According to r2SCAN ΔSCF on r2SCAN+rVV10 geometries, a Hf atom (in Cl2HfO; bonded to O and 2 Cl, and to 2 O of the surface) of the adsorbed product of the step O-HfCl3* + O → O-HfOCl2* + Cl (earlier: HfCl4 binds at O-H and loses Cl as HCl) on SiO2(101) (α-cristobalite, single SiOH: 4.9 nm⁻²) (surface coverage 0.61 nm⁻²) (remark: its lab check passed, but had no case like this; its calibration, in a metal, may not carry over; the product may have lower forms; less sure, as electrons probably drifted into a level that the hole pulls down; less sure for a transition metal in a compound) has a Hf 4f7/2 BE (vs. E_vac of the adsorbate-free surface, one-point calibration to experiment) of 23.09 eV. At the HSE06 level, polar o-Hf0.5Zr0.5O2 with 12.5% of the cations replaced by Ti (zero stress, single Hf14Zr14Ti4O64 SQS, single domain, axis 1 ∥ long axis, axis 3 ∥ P (fluorite reference)) (remark: not checked against measurements) shows an elastic stiffness constant C11 of 166 GPa, an elastic stiffness constant C22 of 362 GPa, an elastic stiffness constant C33 of 360 GPa, an elastic stiffness constant C23 of 94 GPa, an elastic stiffness constant C13 of 12 GPa and an elastic stiffness constant C12 of 47 GPa.